Calculated properties

BLYP gives InScN2 in I41/amd, tetragonal (remark: doubtful: it includes the strain energy of another functional's geometry) a formation energy of -0.87 eV atom⁻¹. vdW-DF3-opt1 gives Pt2CuSi in P4/mmm a density of states within about 0.2 eV of the Fermi energy of 0.369 states/eV per atom and an average Fermi velocity of 6.352 10⁵ m/s. r²SCAN predicts that Zn4CdTe5 in P3m1, trigonal (biaxially strained by +1% in the (0001) plane) has a lowest q = 0 optical phonon frequency ν_opt (minus sign if imaginary) of 15.66 cm-1, an average high-frequency dielectric constant of 7.645 and an isotropically averaged refractive index n(λ → ∞) of 2.765. SevenNet-l3i5 (machine-learned potential) predicts that Mg4ZnSe5 in R3m has a modulus of rigidity (Hill average) of 18.04 GPa, a Young's modulus (Voigt–Reuss–Hill average) of 47.80 GPa, a C11 of 73.93 GPa, a C12 of 32.81 GPa, a C13 of 28.66 GPa and a C33 of 80.71 GPa. r²SCAN gives ScTiPt2 in P4/mmm a density of states within about 0.2 eV of the Fermi energy of 0.843 states/eV per atom, an average Fermi velocity of 3.994 10⁵ m/s, an intraband plasma frequency ωp (isotropic average) of 5.068 eV, a ħω_p,ab of 5.973 eV, a bare c-axis plasma frequency ωp,c of 2.390 eV and a direction-averaged resistivity scaling figure of merit (ρ0λ) of 9.871 10⁻¹⁶ Ω m². PET-MAD-S 1.6 (machine-learned potential) gives Cd2MgS2Se in I-4m2, tetragonal a formation energy of -1.08 eV atom⁻¹. MS1 gives GaZn2Pt2 in P-3m1, trigonal a V/N of 16.0 Å³ per atom. r²SCAN gives Li3Na3TePo2 in Imm2, orthorhombic (uniaxial strain ε = +0.75% along [001]) a longest Na bond length in the first coordination shell of 3.645 angstrom and an average Poisson strain of -0.197 %.